First-principles data

Formula	Symmetry	Case	Method	Remark	Result	experiment
Nb2FeB2	P4/mbm	Ni substituting for Fe, 1 in 6	r2SCAN	-	substitution energy E_sub 0.05 eV	-
Ba5V5O14	P-3m1, no. 164	Ti substituting for vanadium (site 2 of 3), substituted fraction x = 1/5	PBEsol	doubtful	substitution energy E_sub -1.59 eV	-
BaMnZnSe3	Cmcm	Sb substituting for Se (6-fold site), 1 in 18	r2SCAN50	not the ground state; doubtful	calculated largest E_g near the Fermi energy 2.664 eV; calculated energy separation between the highest filled and lowest empty states 2.664 eV	-
Y5Zn2Bi	I4/mcm, no. 140	In substituting for Zn, substituted fraction x = 1/8	r2SCAN+SOC	doubtful: it includes the strain energy of another functional's geometry	substitution energy E_sub -0.44 eV	-
Mg2Cd4Se3Te3	Cm	Zn substituting for Mg (next to 3 Se and 1 Te), 1 in 6	HSE06	-	calculated largest E_g near the Fermi energy 1.389 eV; calculated energy separation between the highest filled and lowest empty states 1.389 eV	-
Cs2TaF2Br4	C2/m, no. 12	neutral missing F atom, 36-atom host supercell	PBEsol	-	DOS near E_F (about ±0.4 eV) 0.391 states/eV per atom	-
HfZr2MoC4	C2/m, no. 12	-	HSE06	-	calculated E_g 0.00 eV	-
(110)-oriented AgAu3Sn surface	C2/c, no. 15	9.1 Å thick film	HISS	-	DOS near E_F (about ±0.2 eV) 0.226 states/eV per atom	-
Al3N2As	P3m1	neutral As vacancy (site 2 of 2), 48-atom cell	PBEsol	-	DOS near E_F (about ±0.4 eV) 0.123 states/eV per atom	-
Y4TeSe2	R-3m, no. 166	-	rev-vdW-DF2	-	DOS near E_F (about ±0.4 eV) 0.624 states/eV per atom	-
LaAuGa2	R-3m, no. 166	Ge substituting for Ga, substituted fraction x = 1/16	r2SCAN	-	DOS near E_F (about ±0.4 eV) 0.420 states/eV per atom	-
(11-20)-oriented CoPtNiAl surface	R3m, no. 160	8.1 Å thick film	r2SCAN	-	DOS near E_F (about ±0.2 eV) 0.726 states/eV per atom; spin polarization around the Fermi energy -54.87 %; max. atomic spin moment m_s 1.851 μ_B	-
PdPt5B4	C2	-	MS-B86bl	-	DOS near E_F (about ±0.4 eV) 0.145 states/eV per atom; formation energy referenced to the R-3c phases of Pt3B2 and Pd3B2 -8.326 meV atom⁻¹	-
(0001)-oriented Pt3In surface	P6_3/mmc, no. 194	4.6 Å thick film	LDA	-	calculated E_g 0.00 eV	bulk Pt3In (Cu3Au type, Pm-3m): band gap = 0 eV (a metal, no gap)
(100)-oriented Ba2SrCl6 surface	Immm, no. 71	10.1 Å thick film	HSE06	-	calculated E_g^dir 5.941 eV	-
(110)-oriented ScHfZnIn surface	P4mm, no. 99	6.7 Å thick film	r2SCAN	-	DOS near E_F (about ±0.2 eV) 0.928 states/eV per atom	-
Sr5Mg	-	(10-10)-oriented slab, approximately 12 Å in thickness, {11-20}-oriented with respect to the parent hexagonal axes	v2-sregTM	doubtful	DOS near E_F (about ±0.2 eV) 1.057 states/eV per atom	-
In2AlGaSe6	P1, no. 1	-	r2SCAN	-	ΔE_f -0.77 eV/atom	-
SrCaHgAs2	Cmc21	-	MACE-MPA-0 (machine-learned potential)	-	bulk modulus K 45 GPa	-
Sc3TiIr4	P4/mmm	(110) surface, 4.4 Å film	r2SCAN	-	calculated E_g 0.00 eV	-
(110)-oriented LaYCu2 surface	Fm-3m, no. 225	12.4 Å thick film	r2SCAN	-	WF 2.91 eV	-
(11-20)-oriented WC-type ZrSe surface	-	5.3 Å thick film	LDA	-	calculated E_g 0.00 eV	-
Mg3NiO4	Cmmm, no. 65	-	MACE-MPA-0 (machine-learned potential)	-	modulus of rigidity (Hill average) 108.8 GPa; VRH-averaged elastic modulus E 265.7 GPa; ν_VRH 0.221; aggregate compressional wave velocity V_P 8.498 km s⁻¹; polycrystalline transverse sound velocity 5.086 km s⁻¹; θ_D from elastic constants 787.0 K	-
CaMg2S3	Immm, no. 71	-	HSE06	-	ΔE_f -1.80 eV/atom	-